r2SCAN gives the (1-10) face of Y3AgO6 (yttrium silver oxide) (P-1) an ionization potential of 6.25 eV.

r²SCAN+rVV10 gives the (111) face of Cs2InAlF6 (cesium indium aluminum fluoride) (Fm-3m) an ionization potential of 5.09 eV.